Simulation summary

Compound & Symmetry & Case & Functional & Result \\
\hline
Mn1 Ni2 Sc3(110) surface & P4/mmm & 4.4 Å thin film & DFT (PBEsol) & work function Φ 3.30 eV \\
Be2 Mg1 P2(11-20) surface & P-3m1 & 12.7 Å thin film & GW (G0W0 from PBEsol) & calculated Eg (direct) 1.930 eV \\